- the aqueous cleavage of the Si-N bond of Si(CH2SiH3)(OH)2-NHSiH3 (a cluster model of SiCN) by HF2⁻ with NH4⁺, 3 further explicit waters, etchant at 1 mol/L, its parts already together, associative path: ωB97M-V/C-PCM//B3LYP-D4 (remark: this method missed its lab check) complexation free energy at 25 °C (reactant complex minus separated reactants) 13.5 kJ mol⁻¹, G_rel of the 1st TS (forming Si–F bond, 25 °C, zero at separated reactants) 68.5 kJ mol⁻¹, G_rel of the intermediate (adduct, 25 °C, separated reactants as reference) 16.3 kJ mol⁻¹, free energy of the second transition state (Si–N bond breaking) relative to the isolated reactants at 25 °C 12.9 kJ mol⁻¹, Gibbs energy ΔG of the post-reactive complex relative to the reactants at infinite separation (25 °C) -22.7 kJ mol⁻¹